DFT results

formula  symmetry  method  calculated largest energy gap near the Fermi level [eV]  calculated electronic gap between occupied and empty levels [eV]  largest on-site spin moment [Bohr magnetons]
Li2BaMnV2O8  P-3  HSE06 hybrid DFT  3.855  3.855  4.437